{"compound": "AgCuSn", "space_group": "I4/mmm", "method": "DFT-r2SCAN", "lattice constant a [Å]": 4.184, "lattice constant c [Å]": 12.62}